Computed values

| formula | symmetry | method | result |
|---|---|---|---|
| In4SbSe3 | I4/mmm | r2SCAN+rVV10 | electronic density of states N(EF) with SO coupling 0.34 per eV per atom |
| ScPtAl4 | Cmcm | r2SCAN | electronic density of states N(EF) with SO coupling 0.29 per eV per atom; binding energy per atom relative to free atoms (SOC included) 4.63 eV per atom |
| Cs3La2PaS6 | C2/m | r2SCAN+rVV10 | electronic density of states N(EF) with SO coupling 0.56 per eV per atom |
| HfPdAs | I4/mmm | r2SCAN | electronic density of states N(EF) with SO coupling 0.35 per eV per atom |
| Ca5Ga2Sn | I4/mcm | r2SCAN | electronic density of states N(EF) with SO coupling 0.53 per eV per atom |
| NiPd6Sb | C2/m | r2SCAN | electronic density of states N(EF) with SO coupling 0.43 per eV per atom |
| Au2NiAl | P4mm | r2SCAN | electronic density of states N(EF) with SO coupling 0.35 per eV per atom |
| Ce5AmP6 | C2/m | r2SCAN+rVV10 | electronic density of states N(EF) with SO coupling 1.78 per eV per atom |
| Ba6Sr2Ir | Immm | r2SCAN | electronic density of states N(EF) with SO coupling 0.85 per eV per atom |
| Ti4RuBi2 | I4/mcm | r2SCAN | electronic density of states N(EF) with SO coupling 0.49 per eV per atom |
| TiTaPt2 | P4/mmm | r2SCAN | electronic density of states N(EF) with SO coupling 0.55 per eV per atom; binding energy per atom relative to free atoms (SOC included) 6.44 eV per atom |
| Hf2ZrCo4Si4 | Immm | r2SCAN | electronic density of states N(EF) with SO coupling 0.43 per eV per atom; binding energy per atom relative to free atoms (SOC included) 5.74 eV per atom |
| AgGeTeSe | P4mm | r2SCAN+rVV10 | electronic density of states N(EF) with SO coupling 0.36 per eV per atom |
| HfRhPd2 | P4/mmm | r2SCAN | electronic density of states N(EF) with SO coupling 0.74 per eV per atom |
| ZrTiAs2Te2 | Imm2 | r2SCAN | electronic density of states N(EF) with SO coupling 0.10 per eV per atom |
| SrLaPt2Ga2 | P-3m1 | r2SCAN | electronic density of states N(EF) with SO coupling 0.57 per eV per atom |
| TaPdAl2 | P4/mmm | r2SCAN | electronic density of states N(EF) with SO coupling 0.39 per eV per atom |
| La2CoPtN | P4/mmm | r2SCAN | electronic density of states N(EF) with SO coupling 0.34 per eV per atom; binding energy per atom relative to free atoms (SOC included) 5.42 eV per atom |
| Ba4AuS3 | Pmmm | r2SCAN+rVV10 | electronic density of states N(EF) with SO coupling 0.37 per eV per atom |
| LaHg3 | P6_3/mmc | r2SCAN | electronic density of states N(EF) with SO coupling 0.71 per eV per atom |
| Pd3PtAs8 | R-3 | r2SCAN | electronic density of states N(EF) with SO coupling 0.08 per eV per atom |
| MoNiPt | Imm2 | r2SCAN | electronic density of states N(EF) with SO coupling 0.64 per eV per atom |
| Y3RhPt2In2Sn | Amm2 | r2SCAN | electronic density of states N(EF) with SO coupling 0.57 per eV per atom |
| BaPtCd2 | Cmcm | r2SCAN | electronic density of states N(EF) with SO coupling 0.50 per eV per atom |